| Crystal | System | Functional | Wiberg bond order from Ce to hydroxide | Lowest Wiberg bond order from Ce to water | Highest Wiberg bond order from Ce to water |
|---|---|---|---|---|---|
| Ce(OH)(H<sub>2</sub>O)<sub>7</sub>³⁺ (aq) | dodecahedral, S = 0 | ωB97M-V/SMD//B3LYP-D4 with no outer waters | 1.41 | 0.38 | 0.41 |